First-principles data

At the EAM (force field) level, the (101) surface of Ta5Mo2 (I4/mmm) (9.6 Å film) shows a surface energy per unit area of 2.4 J m-2.
According to hybrid DFT (HSE06), RhPS (P213) has a density of 6.209 g/cc, a mean nearest-neighbor separation of 2.201 angstrom, a unit-cell parameter a of 5.620 angstrom and a mean S–neighbor distance (4 nearest neighbors) of 2.324 angstrom. Measurements on RhPS (pyrite type) find a density of 6.14 g/cm³ (298 K, X-ray density).
According to hybrid DFT (HSE06), the scandium silver silicide Sc2AgSi2 (P4/mbm, No. 127) has an average DOS within approximately ±0.4 eV of the Fermi level of 0.368 states/eV per atom.
According to vdW-DF-cx, the (100) surface of Ti-Ru compound Ti2Ru (I4/mmm, No. 139) (7.6 Å thick film) has an E_vac − E_F of 3.0 eV.
At the DFT (PBEsol) level, an iron-for-gallium substitution (Fe_Ga) (site 8 of 8) in Ga4As3Sb (P1, No. 1) (1/16 substitution) (remark: doubtful: the moment doesn't fit the electron count, so bands are partly filled on this k-mesh) shows a net μ_spin per cell of 3.143 μ_B and a largest atomic spin magnetic moment of 2.706 μ_B.
At the mBEEF level, a neutral Ni vacancy (next to 8 Mo and 4 W) in W3Mo3Ni2 (P4mm) (32-atom cell) shows an average DOS within approximately ±0.4 eV of the Fermi level of 0.856 states/eV per atom.
At the hybrid DFT (HSE06) level, a selenium-for-iodine substitution (Se_I) in a sheet of CaTlTeI (1/9 substitution) (remark: doubtful) shows an ionization energy of 6.4 eV.
According to PET-OMat-S (machine-learned potential), a (101)-oriented Hg2SiS4 surface (I-42m, No. 121) (10.1 Å thick film) has a surface energy per unit area of 0.1 J m-2.
At the r2SCAN+D3(BJ) level, a neutral vacant yttrium site (Va_Y) in barium yttrium oxide BaY2O4 (Cmcm, No. 63) (28-atom simulation cell, with respect to the elemental phases) shows a formation enthalpy of 13.2 eV.
According to HSEsol, the (100) surface of lanthanum aluminum germanide La8Al2Ge (C2/m, No. 12) (8.8 Å thick film) has a calculated band gap of 0.0 eV.
According to r2SCAN+rVV10, the nickel platinum telluride NiPtTe10 (C2/m, No. 12) (remark: doubtful: it includes the strain energy of another functional's geometry) has a formation enthalpy of -0.1 eV per atom.
According to r2SCAN+D3(BJ)-ATM+SOC, a nanosheet of In2SeS (P63mc, No. 186) (4L) has a CBM depth below vacuum of 4.5 eV.
At the DFT (PBEsol) level, MgAg2TiS4 (I-4) shows a softest optical mode frequency at q = 0 (negative if unstable) of 31.21 cm⁻¹.
According to DFT (r2SCAN), a (10-11) surface slab of Ti-In compound Ti3In2 (thickness ≈ 8 Å, indexed as {411} in the underlying cubic cell, Cd substituted for the outermost In) has a magnetic moment of 0.7 μB per atom.
According to optPBE-vdW, a platinum-for-iridium substitution (Pt_Ir) (site 1 of 2) in Hf2Ir2CoNiAl2 (P-4m2, No. 115) (1/8 substitution) (remark: doubtful) has a net μ_spin per cell of 4.649 μ_B.
At the DFT (r2SCAN) level, neutral zirconium on the silver site (Zr_Ag) in Zr-Pt-Ag compound Zr4PtAg (P4/mmm, No. 123) (24-atom simulation cell, with respect to the elemental phases) shows a formation enthalpy of 1.0 eV.
According to DFT (r2SCAN), a silicon-for-phosphorus substitution (Si_P) (next to 4 In) in In4AlP2As3 (Imm2, No. 44) (1/6 substitution) has a unit-cell parameter a of 4.175 angstrom, a lattice constant b of 4.202 angstrom, a c of 29.98 angstrom, an average distance from the dopant site to its 4 nearest neighbors of 2.564 angstrom and a per-atom volume change ΔV/V_0 of 0.529 %.
According to DFT (PBEsol), Sn4Ge4SeSTe6 (Pm, No. 6) has an E_onset (α = 10 μm⁻¹) of 0.742 eV, a spectral reflectance at 589 nm of 74.02 %, an index of refraction at 589 nm of 3.585, an absorption index k at 589 nm of 5.845, an index of refraction at 193 nm of 1.078 and an absorption index k at 193 nm of 1.954.
At the vdW-DF3-opt2 level, the (110) surface of V-Mo-Pd compound V2MoPd (P4/mmm, No. 123) (10.8 Å thick film) (remark: doubtful: it includes the strain energy of another functional's geometry) shows a surface energy per unit area of 2.4 J m-2.
According to DFT (PBEsol), the (110) surface of Heusler Rh2CuSn (Fm-3m) (6.5 Å film) has a surface energy per unit area of 1.8 J m-2.
According to hybrid DFT (HSE06), a (111) film of Fr2PtI6 (about 13 Å thick (on the ordered crystal's own axes)) has a CBM depth below vacuum of 4.4 eV.
At the hybrid DFT (HSE06) level, the (100) surface of La-Bi compound LaBi3 (I4/mmm, No. 139) (11.8 Å thick film) shows an E_vac − E_F of 3.8 eV.
At the hybrid DFT (HSE06) level, the (100) surface of Cs2CdGeTe4 (I-42m) (18.0 Å film) shows a calculated band gap of 1.8 eV.
According to DFT (r2SCAN), In4GaAl3Sb8 (Cm) has a formation enthalpy of -0.2 eV per atom.
At the PET-MAD-S 1.6 (machine-learned potential) level, the scandium ruthenium germanide Sc6RuGe2 (P-62m, No. 189) shows a formation enthalpy of -0.7 eV per atom.
At the DFT (PBEsol) level, the Sr-Pt-In compound SrPtIn2 (P21/m, No. 11) shows a volume of 24 Å3/atom.
At the rVV10 level, a sheet of PbCdBr2I2 (C2/m) (4 layers) shows a CBM depth below vacuum of 4.3 eV.
At the DFT (LDA) level, a germanium-for-gallium substitution (Ge_Ga) (site 3 of 4) in Ga2AsSb (Pmn21, No. 31) (1/16 substitution) shows a calculated ε(lowest unoccupied) − ε(highest occupied) of 0.000 eV.
At the DFT (PBEsol) level, BeZnS2 (Pna21) shows a formation enthalpy of -1.0 eV per atom.
At the hybrid DFT (HSE06) level, the (001) surface of SrMgGe (Pnma) (8.5 Å film) shows a surface energy per unit area of 0.7 J m-2.
According to PBEsol+DMFT, a zinc-for-cobalt substitution (Zn_Co) (11-fold site) in manganese cobalt germanide MnCo5Ge3 (P63/mcm, No. 193) (1/20 substitution) (remark: not the ground state) has a maximum dynamically screened moment of a d shell in the paramagnetic state of 3.128 μ_B and a maximum instantaneous local moment of a d shell of 3.366 μ_B.
According to DFT (PBEsol), the Ta-Pt compound TaPt (P4/mmm, No. 123) has a c13 of 192.0 GPa, a c33 of 463.8 GPa, a c44 of 169.7 GPa, a Poisson's ratio (Voigt–Reuss–Hill average) of 0.294, a polycrystalline longitudinal elastic wave velocity v_l of 4.760 km s⁻¹ and a shear sound speed (polycrystalline) of 2.571 km s⁻¹.